DFT results

[PBEsol] AuCu4Sn3 (space group Pmm2), point defect Sn(Au)⁰, pure-element reservoirs, 32-atom supercell: E_f = -0.73 eV
[r²SCAN+SOC] ordered PtGe0.5Sn0.5 (space group Pmmn), point defect V(Pt)⁰, pure-element reservoirs, 32-atom supercell (remark: doubtful: it includes the strain energy of another functional's geometry): E_f = 1.16 eV
[HSE06] V8Cr(101) surface (space group I4/mmm), 8.4 Å slab: work function φ = 3.69 eV
[r2SCAN] ordered Sn0.375Ge0.625 (space group Cm), point defect V(Ge)⁰ (site 4 of 5), 32 atoms per supercell: mean outward relaxation of the nearest neighbours around the defect = -0.587 angstrom, max. displacement of host atoms = 2.031 angstrom
[HSE06] Sr2ZrTaO6 (space group P-1): electronic density of states near the Fermi level (within about 0.4 eV) = 0.197 states/eV per atom
[HSE06] Y3Ag8 (space group C2/m): theoretical E_gap = 0.00 eV
[OFR2] HfZr2SSe5 (space group P3m1), Cl substituting for Se (site 3 of 5), 1 in 20 (remark: doubtful: it includes the strain energy of another functional's geometry): substitution energy = -0.35 eV
[MS0] Au6AgIn3(100) surface (space group P21/m), 8.2 Å slab: electronic density of states near the Fermi level (within about 0.2 eV) = 0.264 states/eV per atom
[HSE06] BaBF5 (space group Pmn21): ΔE_f = -3.55 eV/atom
[r²SCAN+rVV10] scandium(I) chloride (space group R-3m), two-dimensional crystal, 1-layer slab: work function φ = 4.41 eV
[PBEsol] GdMnSi (space group P4/nmm), point defect Ge(Si), substitution level 1/8: a = 3.911 angstrom, length of lattice vector c = 7.064 angstrom, average nearest-neighbor distance at the 4-coordinate dopant site = 2.467 angstrom, atomic volume change ΔΩ/Ω_0 = 0.421 %
[SevenNet-l3i5 (machine-learned potential)] Ba5La3S8 (space group R-3m), Cl substituting for S (next to 4 Ba and 2 La), 1 in 16: substitution energy = 0.73 eV
[CAM-B3LYP] Mo2CrS2Se4 (space group P3m1), point defect Sb(Se) (site 2 of 4), substitution level 1/16 (remark: doubtful: the moment doesn't fit the electron count, so bands are partly filled on this k-mesh): theoretical highest occupied to lowest unoccupied eigenvalue gap = 0.000 eV, M_tot per cell = 8.5 μ_B, maximum local spin moment = 2.748 μ_B
[BLYP] YSbS3 (space group P21/m), (010) surface, 12.2 Å film: valence band maximum below the vacuum level = 4.61 eV
[r2SCAN] ZrMoSi(100) surface (space group Pnma), 13.9 Å slab: electronic density of states near the Fermi level (within about 0.2 eV) = 0.550 states/eV per atom
[PBEsol] GaAl5 (space group P-6m2): electronic density of states near the Fermi level (within about 0.4 eV) = 0.389 states/eV per atom
[r2SCAN] AlB2P3 (space group Pmm2): a = 3.392 angstrom, lattice parameter b = 10.33 angstrom, length of lattice vector c = 4.949 angstrom
[PBEsol] zircon scandium orthovanadate(110) surface, 9.6 Å slab: EA = 5.23 eV
[r2SCAN] wurtzite ZnSe (space group P63mc), Cr substituting for Zn, 1 in 18: a = 4.000 angstrom, length of lattice vector c = 6.603 angstrom, average nearest-neighbor distance at the 4-coordinate dopant site = 2.512 angstrom, atomic volume change ΔΩ/Ω_0 = 0.486 %
[r2SCAN] AlN (space group F-43m), Ru substituting for Al, 6.25% Ru (remark: doubtful: the run may have ended in a false, metastable or unconverged electronic or spin state): M_tot per cell = 5 μ_B, maximum local spin moment = 2.708 μ_B
[vdW-DF-cx] TiAl3 (space group I4/mmm), Hg substituting for Al (site 1 of 5), 8.33% Hg: electronic density of states near the Fermi level (within about 0.4 eV) = 0.437 states/eV per atom
[rev-vdW-DF2] Ti6GaSn2 (space group P31m), point defect Ga(Sn)⁰, 27 atoms per supercell: electronic density of states near the Fermi level (within about 0.4 eV) = 1.040 states/eV per atom
[PBEsol] Hg2Zn4S2Te3Se (space group Cm): ΔE_f = -0.38 eV/atom
[r2SCAN] WAlO4 (space group Cmmm), point defect Te(W), substitution level 1/4: electronic density of states near the Fermi level (within about 0.4 eV) = 0.193 states/eV per atom